Crystal & Symmetry & Theory & Remark & Result \\
\hline
YZrCu2 & Fm-3m & GGA-PBEsol & without LO-TO splitting & maximum zone-center phonon frequency (no LO-TO splitting) 187 cm⁻¹ \\
Ti5Al2 & C2/m & GGA-PBEsol & - & E$_f$ -0.3 eV atom⁻¹ \\